DFT results

[r2SCAN with HSE06 band edges] Ca₂Ge₃O₈ (C2/m), Cl dopant on an O site (Cl_O), on the 4i (0.39, 0, 0.54) site: unpaired electron count at charge +1 = 0.00, unpaired electron count at charge 0 = 1, unpaired electron count at charge -1 = 0.00
[r2SCAN with HSE06 band edges] CuAlGeS4 (I-4), Si on Al's site: unpaired electron count at charge +1 = 0.00, unpaired electron count at charge 0 = 1, unpaired electron count at charge -1 = 0.00, unpaired electron count at charge -2 = 1, unpaired electron count at charge -3 = 0.00
[r2SCAN+rVV10 with HSE06 band edges] C₁₃H₂₀N₂O (P-1), F dopant on an O site (F_O): unpaired electron count at charge +1 = 0.00, unpaired electron count at charge 0 = 1, unpaired electron count at charge -1 = 0.00
[r2SCAN with HSE06 band edges] MgScGaO4 (Imma), F on O's site, site 8h at 0 0.01 0.25 (remark: further charges may be stable): unpaired electron count at charge +1 = 0.00, unpaired electron count at charge 0 = 1
[r2SCAN+rVV10 with HSE06 band edges] 2H-SnS2 (P-3m1), Ga on Sn's site: unpaired electron count at charge +1 = 0.00, unpaired electron count at charge 0 = 1, unpaired electron count at charge -1 = 0.00
[r2SCAN with HSE06 band edges] Mg3ZnO4 (Pm-3m), interstitial Zn (remark: further charges may be stable): unpaired electron count at charge +2 = 0.00, unpaired electron count at charge +1 = 1, unpaired electron count at charge 0 = 0.00
[r2SCAN+rVV10 with HSE06 band edges] olivine-type Ca₂SiSe₄, Br dopant on a Se site (Br_Se), multiplicity 4, Wyckoff letter c, fractional position 0.41, 0.25, 0.25: unpaired electron count at charge +1 = 0.00, unpaired electron count at charge 0 = 1, unpaired electron count at charge -1 = 0.00
[r2SCAN with HSE06 band edges] LaSeF (P6₃/mmc), S dopant on a F site (S_F): unpaired electron count at charge +3 = 0.00, unpaired electron count at charge +2 = 1, unpaired electron count at charge +1 = 0.00, unpaired electron count at charge -1 = 0.00
[r2SCAN with HSE06 band edges] BaGa₂Ge₂O₈ (P2₁/c), antisite Ge on the Ga sublattice (Ge_Ga), site multiplicity 4, Wyckoff letter e, coordinates 0.07 0.69 0.06: unpaired electron count at charge +1 = 0.00, unpaired electron count at charge 0 = 1, unpaired electron count at charge -1 = 0.00
[r2SCAN+rVV10 with HSE06 band edges] V₂O₅ (Pnma), N dopant on an O site (N_O), multiplicity 4, Wyckoff letter c, fractional position 0.07, 0.25, 0.54 (remark: further charges may be stable): unpaired electron count at charge +3 = 0.00, unpaired electron count at charge +2 = 1, unpaired electron count at charge +1 = 0.00, unpaired electron count at charge -1 = 0.00
[r2SCAN with HSE06 band edges] Li₃BS₃ (Pnma), Be dopant on a B site (Be_B): unpaired electron count at charge +1 = 0.00, unpaired electron count at charge 0 = 1, unpaired electron count at charge -1 = 0.00
[r2SCAN with HSE06 band edges] ZnTi(BO₃)₂ (P2₁/c), Be dopant on a B site (Be_B): unpaired electron count at charge +1 = 0.00, unpaired electron count at charge 0 = 1, unpaired electron count at charge -1 = 0.00
[r2SCAN+rVV10 with HSE06 band edges] Sr5Al2Sb6 (Pnma), Ge on Sb's site, site 8d at 0.17 0.56 0.17 (remark: further charges may be stable): unpaired electron count at charge 0 = 1, unpaired electron count at charge -1 = 0.00
[r2SCAN+rVV10 with HSE06 band edges] Ag₂MgSiTe₄ (I-42m), antisite Si on the Mg sublattice (Si_Mg) (remark: further charges may be stable): unpaired electron count at charge +1 = 1, unpaired electron count at charge 0 = 0.00, unpaired electron count at charge -2 = 0.00
[r2SCAN with HSE06 band edges] Sr2CoTaO6 (Fm-3m), Ta vacancy: unpaired electron count at charge 0 = 1, unpaired electron count at charge -2 = 3, unpaired electron count at charge -3 = 2, unpaired electron count at charge -4 = 1, unpaired electron count at charge -5 = 0.00
[r2SCAN with HSE06 band edges] ZnTiF₆ (R-3), Li dopant on a Zn site (Li_Zn) (remark: further charges may be stable): unpaired electron count at charge 0 = 1, unpaired electron count at charge -1 = 0.00
[r2SCAN with HSE06 band edges] BaCu₆Ge₂S₈ (Pbcm), antisite Ge on the Cu sublattice (Ge_Cu), site multiplicity 8, Wyckoff letter e, coordinates 0.44 0.59 0.55: unpaired electron count at charge +1 = 0.00, unpaired electron count at charge 0 = 1, unpaired electron count at charge -1 = 0.00
[r2SCAN+rVV10 with HSE06 band edges] Cu₂CdSnTeSe₃ (Cm), Sb dopant on a Sn site (Sb_Sn): unpaired electron count at charge +1 = 0.00, unpaired electron count at charge 0 = 1
[r2SCAN with HSE06 band edges] MgHgZn₂S₄ (I-42m), Hg-site vacancy (V_Hg) (remark: further charges may be stable): unpaired electron count at charge +2 = 0.00, unpaired electron count at charge 0 = 0.00, unpaired electron count at charge -1 = 1, unpaired electron count at charge -2 = 0.00
[r2SCAN+rVV10 with HSE06 band edges] AlPS₄ (P-42c), Be dopant on an Al site (Be_Al) (remark: further charges may be stable): unpaired electron count at charge 0 = 1, unpaired electron count at charge -1 = 0.00
[r2SCAN with HSE06 band edges] Li2PdO2 (Immm), Pd on Li's site: unpaired electron count at charge +1 = 0.00, unpaired electron count at charge 0 = 1, unpaired electron count at charge -1 = 0.00
[r2SCAN with HSE06 band edges] Cs(NH3)NH2 (Pnma), Cs vacancy (remark: further charges may be stable): unpaired electron count at charge 0 = 1, unpaired electron count at charge -1 = 0.00
[r2SCAN with HSE06 band edges] Li₃AlN₂ (Ia-3), antisite N on the Al sublattice (N_Al): unpaired electron count at charge +2 = 0.00, unpaired electron count at charge +1 = 1, unpaired electron count at charge 0 = 0.00, unpaired electron count at charge -2 = 2, unpaired electron count at charge -3 = 1
[r2SCAN with HSE06 band edges] rutile TiO₂, Si interstitial (Siᵢ) (remark: further charges may be stable): unpaired electron count at charge +4 = 0.00, unpaired electron count at charge +3 = 1